Computed values

Calculations on MnFeCo3PtNi2 in P2/m with AM05+SOC (remark: doubtful: it includes the strain energy of another functional's geometry) yield an alloy formation enthalpy from the Cmmm parent compounds Fe2Co3PtNi2 and Mn2Co3PtNi2 of 3.487 meV atom⁻¹.